Simulation summary

Q: What does r²SCAN give for the strontium tungsten nitride Sr₃WN₄ (space group #31)?
A: The electron DOS effective mass is 1.4 m_e, the Nc at 300 K is 4e+19 cm^-3, the ΔE to next CB is 0.32 eV, the effective mass of a hole (m*h) is 2.5 m_e, the hole density-of-states effective mass is 2.5 m_e and the Nv at 300 K is 9.9e+19 cm^-3.

Task: estimate the r²SCAN result for AgZn₈ intermetallic (space group #12).
Answer: Zn–Zn nearest-neighbor distance 2.64 Å and first-neighbor distance r(Ag–Zn) 2.72 Å

Task: estimate the r²SCAN result for TaNi3 (space group Pmmn).
Answer: optical absorption per unit volume of a small spherical particle in water between 400 and 700 nm 8.8 μm²/μm³ and optical absorption per unit volume of a small spherical particle in water between 700 and 1350 nm 3.6 μm²/μm³

Q: What does r²SCAN give for AgZnGa₆ intermetallic (space group #12)?
A: The interband part of Im ε(ω) at a photon energy of 3 eV is 10 and the interband part of Im ε(ω) at a photon energy of 5 eV is 2.9.

Task: estimate the r2SCAN+rVV10 result for C11H15NO2 (space group P21).
Answer: electron effective mass m* 4.30 m_e

Q: What does r²SCAN give for BaPdSn2Si (space group I4mm)?
A: The optical absorption per unit volume of a small spherical particle in water between 400 and 700 nm is 13 μm²/μm³ and the optical absorption per unit volume of a small spherical particle in water between 700 and 1350 nm is 6.6 μm²/μm³.

Task: estimate the r2SCAN+rVV10 result for the potassium copper uranium selenide KCuUSe₄ (space group #11).
Answer: abs(m_spin) on U (SOC) 1.50 μB

Task: estimate the HSE06 result for SrBi2Te4 (space group Cmcm).
Answer: theoretical energy band gap 1.00 eV

Task: estimate the r2SCAN+U+rVV10 result for Tl2SnVBr6 (space group P21/c).
Answer: volume per atom 30.9 Å³/atom

Q: What does r2SCAN+U give for Ni₆OF₁₁ (space group #1)?
A: The per-atom electron population of the occupied Ni(3d) states is 8.1, the occupied Ni 3d band centre relative to the VBM is -2.10 eV, the per-atom electron population of the occupied O(2p) states is 4.8, the occupied O 2p band centre relative to the VBM is -2.80 eV, the per-atom electron population of the occupied F(2p) states is 5.7 and the occupied F 2p band centre relative to the VBM is -3.60 eV.

Task: estimate the r²SCAN result for the scandium chromium germanide Sc₂Cr₃Ge₄ (space group #14).
Answer: first-neighbor distance r(Cr–Ge) 2.51 Å and first-neighbor distance r(Sc–Ge) 2.74 Å

Q: What does r²SCAN give for HfCo (space group Cmcm)?
A: The per-atom electron population of the occupied Hf(5d) states is 3.1, the Hf 5d-band center vs. EF (occupied states) is -2.46 eV, the per-atom electron population of the occupied Co(3d) states is 7.8 and the Co 3d-band center vs. EF (occupied states) is -2.13 eV.

Q: What does r²SCAN give for Ni2InS3 (space group Pc)?
A: The mean Bader basin volume V_Bader of Ni is 13.1 Å³, the mean Bader basin volume V_Bader of In is 18.4 Å³ and the mean Bader basin volume V_Bader of S is 23.6 Å³.

Task: estimate the r2SCAN+U shifted to the HSE06 gap result for the chromium vanadium oxide CrVO₄ (space group #31).
Answer: long-wavelength limit of the optical refractive index n∞ 2.76, optical dielectric constant 7.61, real refractive index (589 nm) 3.39, Δn (long-wavelength limit) 0.263, refractive-index anisotropy at 589 nm 0.273 and direct absorption onset at α = 1 μm⁻¹ 2.03 eV

Task: estimate the r²SCAN result for Ti₂CrAu intermetallic (space group #123).
Answer: intensity reflection coefficient at 450 nm 54 %, intensity reflection coefficient at 550 nm 52 %, intensity reflection coefficient at 633 nm 50 % and intensity reflection coefficient at 650 nm 51 %

Q: What does r2SCAN+U+rVV10 give for the lithium thallium iron bromide LiTlFe₂Br₈ (space group #12)?
A: The net spin moment is 0.00 Bohr magnetons per atom.

Q: What does r2SCAN+U give for FeTe6O13 (space group P-1)?
A: The electron effective mass m* is 4.40 m_e.

Task: estimate the r2SCAN + spin-orbit coupling result for Sc₄O₄Se₃ (space group #38).
Answer: valence-band spin splitting 0.00 meV and conduction-band spin splitting 0.00 meV

Q: What does HSE06 give for the lanthanum nickel iron sulfide La₃NiFeS₇ (space group #173)?
A: The theoretical energy band gap is 2.48 eV.

Q: What does HSE06 give for Ce3ZnS6 (space group Cmc21)?
A: The largest magnitude of the magnetisation integrated over one Ce-centred atomic sphere is 0.97 μB.

Q: What does r²SCAN give for the palladium zinc arsenide Pd₆Zn₅As (space group #71)?
A: The ħω_p (intraband, unscreened) is 4.71 eV, the minimum unscreened ħω_p over polarizations is 3.39 eV, the −ε′/ε″ (633 nm) is 1.0, the solar absorptivity of the opaque material is 31 %, the visible light transmission (VLT) through a 10 nm film is 41 % and the width of the hyperbolic region is 0.00 eV.

Q: What does r²SCAN give for the strontium silver tin silicide SrAg₂SnSi (space group #107)?
A: The Sr 4d partial density of states at the Fermi level per eV per Sr atom is 0.27, the Ag 4d partial density of states at the Fermi level per eV per Ag atom is 0.068, the Sn 5s partial density of states at the Fermi level per eV per Sn atom is 0.039, the Sn 5p partial density of states at the Fermi level per eV per Sn atom is 0.50 and the Si 3p partial density of states at the Fermi level per eV per Si atom is 0.35.

Q: What does r2SCAN+rVV10 shifted to the HSE06 gap give for the francium cerium zinc telluride FrCeZnTe₃ (space group #63)?
A: The long-wavelength limit of the optical refractive index n∞ is 2.35, the optical dielectric constant is 5.54, the real refractive index (589 nm) is 2.50, the Δn (long-wavelength limit) is 0.128, the refractive-index anisotropy at 589 nm is 0.170 and the direct absorption onset at α = 1 μm⁻¹ is 3.24 eV.

Q: What does r²SCAN give for the indium ruthenium fluoride InRuF₆ (space group #148)?
A: The Curie–Weiss temperature is -0.84 K.